First-principles data

Al3Zr2 (P4/m, #83); EAM (force field); volume: 20 Å³ per atom
As2Ga4NSb (I-42m, #121), at 1.5 GPa; DFT-r2SCAN; volume: 20 Å³ per atom
CaCoH6Na (F-43m, #216); LAK; volume: 9 Å³ per atom
Ca4Fe (Pm-3m); HISS; volume: 39 Å³ per atom
CuNi2PdSc4 (R-3m, #166); DFT-HSE06; volume: 17 Å³ per atom
LiTe2V (P6_3/mmc, #194); DFT-PBEsol; volume: 21 Å³ per atom
LaLi4Rh2 (I4/mmm, #139); DFT-r2SCAN; volume: 16 Å³ per atom
Cd2PbRb2Se4 (C2/m, #12), uniaxially strained by +2% along [010]; DFT-r2SCAN; volume: 32 Å³ per atom
RhTeY (F-43m, #216), (111) biaxial strain, ε = -2.4%; PET-MAD-S 1.6 (machine-learned potential); volume: 22 Å³ per atom
AgAl8Ti2 (P4/mmm, #123); EAM (force field); volume: 18 Å³ per atom
BrCl5Na2Th (Cm, #8); PET-OMat-S+D3(BJ) (machine-learned potential); volume: 29 Å³ per atom
AgCuSrTe2 (I-4m2, #119); PET-OMat-S (machine-learned potential); volume: 26 Å³ per atom